Simulation summary

HfZrSe4, sheet by WC → ionisation energy 5.6 eV